rhombohedral Rh4B3 in R-3m
functional: r2SCAN
C11: 389 GPa
C12: 214 GPa
C13: 236 GPa
C33: 292 GPa
C44: 156 GPa
C14: -27.9 GPa

monoclinic Cu2GdO4 in C2/c
functional: r2SCAN
shear modulus G: 66.2 GPa
modulus of elasticity in tension: 176 GPa
Poisson's ratio ν: 0.33
density ρ: 7.43 g/cm^3
bulk modulus (K): 167 GPa
Ranganathan–Ostoja-Starzewski anisotropy index: 1.0